freestanding anatase (I41/amd) TiO2 (001) slab with 6 cation layers, 1 adsorbed NH3 per face in a 2×2 cell (57 Å²) by r²SCAN+rVV10 (remark: not checked against measurements) → change from the bulk in the spacing between cation layers 1 and 2 (counted from the surface, mean of both faces) -0.5 %, change from the bulk in the spacing between cation layers 2 and 3 (counted from the surface, mean of both faces) 0.1 %, change from the bulk in the spacing between cation layers 3 and 4 (counted from the surface, mean of both faces) 0.1 %